Compound & System & Functional & Remark & Shift of the vacuum level from the unmodified surface, relative to the potential deep in the slab [eV] \\
\hline
AlN(10-10), with one OH on each top Al and one H on each top N, after adsorbing 8.6 HF per nm² & 0.93 nm² cell & r2SCAN+rVV10 & a rebuilt layer, which a real surface needn't reach; the starting surface has a lower form & -1.82 \\
Si(100)-(2×1) with one OH and one H on each dimer, all OH on the same side of the dimer row, after replacing 2.5 OH per nm² by F & 1.18 nm² supercell & rev-vdW-DF2//r2SCAN+rVV10 & r2SCAN+rVV10 missed its lab check on level shifts & 0.72 \\
structurally rearranged OH-functionalized amorphous Al2O3 surface following OH-to-Cl ligand exchange at 0.9 nm⁻² & 1.11 nm² supercell & rev-vdW-DF2//r2SCAN+rVV10 & one patch of a glass that a learned potential made & 0.30 \\
hydroxylated monoclinic HfO2(001) with a bridging OH coverage of 7.6 per nm², in which 7.6 OH per nm² have been replaced by F & 1.05 nm² supercell & HSE06//r2SCAN+rVV10 & - & 0.89 \\